Calculated properties

Crystal  Space group  Case  Theory  Remark  Result
w-AlN  -  aluminum-site scandium complexed with aluminum-site calcium (ScAl–CaAl), charge +1, spin 1, about Cs symmetry, nucleus: N with 4 Al at 1.85 to 1.90 Å, 2.8 Å from the atom with the most spin, mean of 2 alike  DD-PBE0 on HSE06 geometries  -  ¹⁴N Fermi contact hyperfine constant 1.64 MHz; ¹⁴N anisotropic hyperfine constant b (A∥ = a + 2b) 1.65 MHz; ¹⁴N nuclear quadrupole coupling constant 0.15 MHz; site spin magnetisation (Voronoi-cell integration) 0.057 electrons
alpha-quartz SiO₂  P3₂21, no. 154  silicon-site zirconium complexed with oxygen-site sulfur (ZrSi–SO), lowest-energy structure taken separately for each charge  DD-r2SCAN  not checked against measurements  charge-state +1 relaxation volume, Fermi level pinned to the valence band edge 27.6 Å^3; charge-state +1 relaxation volume, Fermi level pinned to the conduction band edge 48.3 Å^3
GaAl₃P₄ (gallium aluminum phosphide)  P4̄3m, no. 215  gallium-site strontium (SrGa), ordered phase of the alloy  r2SCAN with HSE06 band edges  this method missed its lab check on levels  no-phonon line energy for electron trapping by the defect in charge state 0 1.55 eV; Franck–Condon shift for electron capture at charge 0 0.26 eV; mean phonon energy ħω for electron capture at q = 0 25 meV; classical barrier for nonradiative electron capture in the 0 charge state 1.58 eV; emission bandwidth at room temperature for electron capture by a center of charge 0 0.29 eV
CH₃N(CH)CHCH on the Co/Si-terminated (110) surface of CoSi₂  -  -  rev-vdW-DF2  -  nearest-neighbour C_ads–Si_surf distance 1.88 Å; nearest-neighbour C_ads–Co_surf distance 2.07 Å; C–C bond distance in the adsorbate 1.41 Å; maximum C-N bond length within the adsorbate 1.47 Å
indium zinc oxide (amorphous, 1 In per 3 Zn)  -  O atom (of a hydroxyl; neighbours Zn at 2.07 Å (which has 4 O), In at 2.22 Å (6 O), In at 2.35 Å (6 O); H at 0.974 Å; 0.97 Å from the defect) at interstitial H (charge +1; as a hydroxyl; nearest metals Zn at 2.4 Å, In at 2.5 Å, Zn at 2.5 Å, In at 2.6 Å and Zn at 3.0 Å)  r²SCAN  not checked against measurements; a learned potential made the glass; without the cell's charged background, about 0.2 eV higher per unit of positive charge; with the core hole its sign may differ  initial-state ΔBE(O 1s) vs. the O mean in the defect-free film 1.36 eV; initial-state O 1s core-level binding energy shift relative to the same atom in the defect-free structure 1.64 eV
amorphous HfO2 with 6.7 OH per nm²  -  C atom (bonded to 2 H, N and C; one of 2 alike) of intact adsorbed HNEt2, coverage 0.84 per nm²  PBEsol ΔSCF on r2SCAN+rVV10 geometries  not checked against measurements; one small patch, and a learned potential made the glass  core-level C 1s binding-energy shift (relative to C bonded to 2 H, N and C in gaseous HNEt2) -1.00 eV
interstitial Zn near the interface of amorphous SiO2 on amorphous InGaZnO4 (model 2)  -  0.7 Å into the amorphous SiO2 from interface 1, bonded to 4 O at charge +2, bonded to 4 O at charge 0, Fermi level at the VBM of amorphous InGaZnO4, against hcp Zn  r²SCAN  one site in one model; includes a wider rearrangement of the stack; not checked against measurements  formation energy of the 0 charge state -0.27 eV
gaseous Mo(CO)5(NMe3)  -  name: pentacarbonyl(trimethylamine)molybdenum  binary-encounter-Bethe (BEB) theory on Hartree-Fock orbitals with an ωB97M-V threshold  not checked against measurements  ionization rate constant K_iz for Maxwellian electrons at T_e = 2 eV 1.4e-15 m³/s; ionization rate constant K_iz for Maxwellian electrons at T_e = 3 eV 7.5e-15 m³/s; ionization rate constant K_iz for Maxwellian electrons at T_e = 5 eV 3.8e-14 m³/s; ionization rate constant K_iz for Maxwellian electrons at T_e = 10 eV 1.8e-13 m³/s
gaseous SbH2(NiPr2)  -  name: (diisopropylamido)dihydridoantimony  G0W0@ωB97X-D3(BJ)//ωB97X-D3(BJ)  -  IE of occupied level 1, numbered from the top with degenerate levels merged 8.0 eV
initially bare Nb(110), after adsorbing 1.1 I per nm²  -  0.92 nm² cell  r2SCAN+rVV10  -  mean Bader charge before modification of surface Nb bonded to 1 I of the added atoms -0.10 e; post-modification mean Bader charge of surface Nb bound to 1 added I 0.07 e; starting mean length of the surviving Nb–Nb back bonds at surface Nb to which 1 added I will be bonded 2.827 Å; mean Nb–Nb back-bond length after modification, intact back bonds of surface Nb bonded to 1 added I 2.856 Å
A-La₂O₃  -  oxygen-site carbon (CO), charge 0, spin 1, on the O site with 6 La at a mean 2.73 Å, about C2h symmetry, nucleus: La with 7 O at 2.36 to 2.74 Å, 5.14 Å from the atom with the most spin, mean of 4 alike  HSE06  -  site spin magnetisation (Voronoi-cell integration) 0.001 electrons
stibnite Sb2S3  Pnma  Co on Sb's site, on the 4c site with 5 S neighbours at a mean 2.70 Å  r2SCAN+rVV10  this charge state isn't settled  nearest-neighbour Co–S distance, charge state -4 2.37 Å; off-centre displacement of the Co atom at charge -4 0.39 Å
Si2N2O  Cmc21  Al on Si's site next to P on Si's site, in its lowest form at each charge  DD-r2SCAN  not checked against measurements  lowest eigenvalue of the elastic dipole tensor in charge state 0 (positive for lattice expansion) 0.2 eV; P_2 (q = 0), elastic dipole tensor eigenvalue with P_1 ≤ P_2 ≤ P_3 (positive for expansion) 1.1 eV; maximum eigenvalue of the elastic dipole tensor P_ij for q = 0 (positive = expansive) 3.2 eV
indium zinc oxide (amorphous, 1 In per 5 Zn)  -  O atom (bonded to 1 In and 3 Zn; 3.16 Å from the defect) at an O vacancy (charge 0; the missing O was bonded to 1 In and 3 Zn; nearest metals Zn at 1.7 Å, Zn at 1.9 Å, Zn at 2.0 Å, In at 2.6 Å and Zn at 3.1 Å)  r²SCAN  such values missed their lab check; a learned potential made the glass; it may ionize in a larger cell  ¹⁷O NMR quadrupolar coupling parameter C_Q 2.38 MHz; asymmetry parameter of the nuclear quadrupole interaction 0.76
amorphous Ru₃₅Ti₆₅ (a-Ru₃₅Ti₆₅)  -  melt-and-quench structure, atoms held fixed  PBEsol + Kubo-Greenwood  the same calculation in r2SCAN missed its lab check on glasses; one sample is partly crystalline; a learned potential made the glass  residual (temperature-independent) part of the resistivity 143 micro-ohm cm
gaseous BCl(PH3)  -  name: chloro(phosphine)boron  CCSD(T)//ωB97X-D3(BJ)  not checked against measurements; a ground state's spin is unsure; the neutral has a lower form; this method's vertical and adiabatic electronic energies are in an impossible order, so at least one is poor  EA (adiabatic, to the rearranged anion) 2.97 eV
adsorbate-free Pd (111) facet  -  C atom (bonded to O and 2 C, and to Pd of the surface; C-O 1.35 Å, C-C 1.43 to 1.52 Å, C-surface Pd 2.16 Å) of intact adsorbed hexafluoroacetylacetone (enol), coverage 0.95 × 10¹⁴ cm⁻²  PBEsol ΔSCF on r2SCAN+rVV10 geometries  its lab check passed, but had no case like this  E_B(C 1s) (E_F = 0, calibrated to one experimental line) 286.00 eV
an extra In atom in amorphous CaMgSi2O6  -  charge 0, mean over cells' lowest sites  r²SCAN  this method missed its lab check; a learned potential made the glass  distance from In to its nearest neighbor 2.28 Å
initially bare amorphous InGaZnO₄, then with 6.0 HCl per nm² added  -  recoil ejection of H2O from the surface, single trajectory, recoil energy 2.936 eV, whole H₂O group kicked along the outward surface normal, 1 O–Ga bond to the surface, group's O atom 1.87 Å below the topmost atom, 1.16 nm² cell, 0 K  r2SCAN molecular dynamics  may be off, as the trajectory didn't conserve energy well; a learned potential made the glass  potential energy change at 10.3 fs 0.71 eV; potential energy change at 20.8 fs 1.41 eV; potential energy change at 35.8 fs 1.83 eV; potential energy change at 55.3 fs 2.15 eV; potential energy change at 80.8 fs 2.32 eV; potential energy change at 110.8 fs 2.34 eV
bixbyite In₂O₃  -  indium-site zinc complexed with indium-site gallium (ZnIn–GaIn), charge -1, on the In site with 6 O at 2.18 Å and the In site with 6 O at 2.13 to 2.23 Å, atom: O with 1 Ga at 1.99 Å, 2 In at 2.12 to 2.19 Å and 1 Zn at 2.30 Å, 2.0 Å from the defect  PBEsol ΔSCF on r2SCAN geometries  such values missed their lab check  O 1s core-level binding energy shift from the defect-free crystal -0.70 eV
antiferrodistortive TiSrO₃  -  titanium-site tungsten (WTi), spin magnetic moments of 0 and 1 μB in charge states +2 and +1, respectively  r²SCAN  one charge would lose its carrier to a band; depends on the cell's size; may include a distortion of the host itself; such energies were too low in their lab check  vertical absorption energy for exciting an electron from the defect at charge +1 to the conduction band 0.26 eV; vertical optical emission energy, defect to valence band, charge +1 before capture 2.04 eV
interphase-boundary diffusion of Ge along coincidence-matched Rh(111)/Al-terminated α-Al₂O₃(0001)  -  lattices matched 3:1 by surface cells, in-plane rotation 30°, Al₂O₃ lattice strained to fit by -2.2% and -2.2%  PBEsol  the same calculation in r2SCAN missed its lab check; an idealized interface; the cell's two interfaces act on each other across the thin layer  solute segregation energy from the preferred site in bulk rhodium (negative for binding) -0.31 eV
bilayer of ZrSSe (S-Zr-Se from the bottom) on ZrSSe (Se-Zr-S from the bottom) in AcB CbA stacking  -  stacking written from the bottom layer up, anion sites capitalized  optB86b-vdW  not checked against measurements; sensitive to the choice of valence shells  interlayer spacing d (between the facing atomic planes) 3.070 Å
the first intermediate in the aqueous cleavage of the Si-N bond of Si(NH2)(OH)2-N(SiH3)2 (a cluster model of silicon nitride) by water (helped by NH3)  -  3 further explicit waters, etchant at 1 mol/L, associative path; at this point: adduct  B3LYP-D4/C-PCM  -  distance between the central Si and the leaving N 1.776 Å
bare WC(0001), ending in W  -  ordered monolayer of the thiol C6H6S (R-SH → RS* + ½ H2, R = phenyl), coverage 4.55 molecules nm⁻², 2 per surface cell  optB88-vdW on rev-vdW-DF2 geometries  not checked against measurements; noisy by about 0.05 eV  φ (uncoated substrate) 5.10 eV
tellurium-doped 2H-WSe₂ (P63/mmc) at a doping level of 6.7×10²⁰ atoms/cm³ (2.08% Se-site substitution)  -  periodically doped bulk layered solid, neutral dopants, cell held at the pristine r2SCAN+rVV10 size and shape, no spin-orbit interaction  HSE06 on r2SCAN+rVV10 geometries  not checked against measurements  v_doped/v_undoped (conduction band velocity, supercell folding corrected, at the filling level for one electron per dopant) 1; fraction of spectral weight remaining in the unfolded conduction band at the one-electron-per-dopant filling level 98 %; Te character of the CB (at E_F for 1 e⁻ per dopant) 1.2 %; projected weight of the undoped conduction band on the atom to be replaced, at the level one electron per dopant would reach 0.5 %
hydroxylated α-Al₂O₃(0001) surface (15.3 bridging OH nm⁻²)  -  reaction (O)2Al(OiPr)* + H2O → (O)2Al(OH)* + iPrOH (co-reactant's ligand exchange; following O-H* + AlMe2(OiPr) → O-AlMe(OiPr)* + CH4 and then O-H* + O-AlMe(OiPr)* → (O)2Al(OiPr)* + CH4; the grafted Al is bonded to two O and one OH of the surface), in-plane supercell area 1.37 nm²  transition-state theory on RPBE//r2SCAN+rVV10  r2SCAN+rVV10 missed its lab check on barriers  decadic logarithm of the rate per available site in 1/s, from the gas phase over the barrier, at 1 Torr and 100 °C -5.6; decadic logarithm of the rate per available site in 1/s, from the gas phase over the barrier, at 1 Torr and 200 °C -4.0; decadic logarithm of the rate per available site in 1/s, from the gas phase over the barrier, at 1 Torr and 300 °C -3.0; decadic logarithm of the rate per available site in 1/s, from the gas phase over the barrier, at 1 Torr and 400 °C -2.3; lg(k/s⁻¹), adsorbed state → TS, at 100 °C 2.7; lg(k/s⁻¹), adsorbed state → TS, at 200 °C 4.8
indium gallium oxide (amorphous, 1 In per 2 Ga)  -  O atom (bonded to 2 In and 2 Ga; 3.54 Å from the defect) at interstitial H (charge -1; as a hydroxyl; nearest metals Ga at 2.3 Å, Ga at 2.5 Å, In at 2.5 Å, Ga at 2.9 Å and In at 3.0 Å)  r²SCAN  not checked against measurements; a learned potential made the glass; metals trap two of the electrons, and in HSE06 such forms are almost never as stable as charge +1; includes a lasting rearrangement of the glass; without the cell's charged background, about 0.2 eV higher per unit of positive charge; with the core hole its sign may differ  initial-state ΔBE(O 1s) vs. the O mean in the defect-free film 0.13 eV; initial-state O 1s core-level binding energy shift relative to the same atom in the defect-free structure 0.17 eV
intermetallic PtAl₂  Fm3̄m, no. 225  free-standing (100) slab, 3.15 nm thick,, 21-atomic-layer slab, Al termination on both surfaces, 300 K, current ∥ [011]  PBEsol on rescaled r2SCAN geometries  not checked against measurements  conductance per unit width in the ballistic limit 30.6 G₀/nm; G_ballistic/A 0.754 ×10¹⁵ S/m²; ballistic conductance per unit area relative to bulk 0.848; fraction of bulk conductivity at the same constant scattering time 0.758
a-InGaZnO (In:Ga:Zn = 1:4:1)  -  O atom (bonded to 1 In and 2 Ga; 2.81 Å from the defect) at an O vacancy (charge 0; the missing O was bonded to 3 Ga; nearest metals Ga at 1.5 Å, Ga at 1.6 Å, Ga at 2.6 Å, Ga at 3.5 Å and Zn at 3.5 Å)  r²SCAN  not checked against measurements; a learned potential made the glass; with the core hole its sign may differ  initial-state ΔBE(O 1s) vs. the O mean in the defect-free film -0.08 eV; initial-state O 1s core-level binding energy shift relative to the same atom in the defect-free structure 0.62 eV
bixbyite Y₂O₃  -  interstitial hydrogen atom complexed with yttrium-site hafnium (Hᵢ–Hf(Y)), charge +1, spin 1/2, on the Y site with 6 O at a mean 2.28 Å, about C1 symmetry, nucleus: Y with 6 O at 2.26 to 2.33 Å and 1 H at 2.41 Å, 2.41 Å from the atom with the most spin  HSE06  this charge is never the stable one  site spin magnetisation (Voronoi-cell integration) -0.004 electrons; s-projected spin magnetization within the atom's PAW sphere -0.002 electrons; spin-up minus spin-down p occupation in the atom's PAW sphere -0.004 electrons; d-projected spin magnetization within the atom's PAW sphere -0.004 electrons; N_f↑ − N_f↓ in the atom's PAW sphere 0.003 electrons
amorphous Ga-Zn oxide (Ga:Zn = 2:1)  -  Ga atom (bonded to 4 O at 1.84 to 1.89 Å) (the higher in coupling of 2 such), defect-free, quenched sample 5  r²SCAN  such values missed their lab check; a learned potential made the glass  ⁷¹Ga quadrupole coupling constant (C_Q) -12.5 MHz; asymmetry parameter of the nuclear quadrupole interaction 0.25